Task: estimate the r2SCAN+rVV10 result for the (1-10) surface of TlHg3Cd3SnAs3Se12 [P1] (remark: may be polar).
Answer: surface formation energy 0.50 J m-2

Task: estimate the r2SCAN, from the Fermi surface result for AgS [F-43m].
Answer: mean plasma energy ħω_p 5.26 eV

Q: What does r2SCAN give for AgNiCoO<sub>4</sub> [Pnma]?
A: The density ρ is 6.83 g/cc, the signed distance to the hull of all other phases (positive above) is 89 meV/atom and the E<sub>coh</sub> is 4.25 eV per atom.

Task: estimate the r2SCAN result for a (001)-oriented surface of Rb<sub>2</sub>GaAlSn<sub>4</sub> [P2<sub>1</sub>] (remark: may be polar).
Answer: surface formation energy 0.35 J m-2

Task: estimate the r2SCAN+rVV10 result for AgCuZnAlSe4 [I-4].
Answer: lightness L* 43, CIELAB a* -1, lowest principal plasma energy 2.36 eV, ratio of the second-largest to the largest principal plasma energy 0.98, LSPR quality factor −ε′/ε″ (λ = 1064 nm) 0.62 and reflectance R at λ = 1064 nm 41 %

Q: What does r2SCAN+U give for LiFe2CrV2O8 [C2221]?
A: The atomic volume is 10.3 Å³/atom.

Task: estimate the r2SCAN+rVV10 result for Po<sub>3</sub>Se<sub>4</sub> [R-3m].
Answer: shear modulus 9 GPa and Young's modulus 26 GPa

Q: What does r2SCAN give for Y<sub>3</sub>AsN<sub>4</sub> [I-43m]?
A: The density ρ is 5.72 g/cc, the signed distance to the hull of all other phases (positive above) is 93 meV/atom, the E<sub>coh</sub> is 5.68 eV per atom and the D(E<sub>F</sub>) is 0.05 per eV per atom.

Q: What does r2SCAN give for Zr<sub>8</sub>C<sub>2</sub>N<sub>3</sub> [C2/m]?
A: The magnetic moment is 0.00 Bohr magnetons per atom.

Q: What does HSE06 give for NiPt<sub>2</sub>Se<sub>3</sub> [P4<sub>2</sub>/mbc]?
A: The theoretical energy gap is 1.14 eV.

Task: estimate the r2SCAN result for a (10-14)-oriented surface of Ca<sub>3</sub>La<sub>4</sub>Si<sub>4</sub>S<sub>5</sub> [R-3m].
Answer: work function Φ 2.41 eV

Task: estimate the r2SCAN result for Ga<sub>2</sub>VO<sub>4</sub> [Imma] (wavelength: 633, thickness: 10).
Answer: reflectance R at λ = 633 nm 12 %, LSPR quality factor −ε′/ε″ (λ = 633 nm) 0.00, lightness L* 43, CIELAB a* -3, CIE 1976 colour parameter b* 2 and CIELAB chroma 4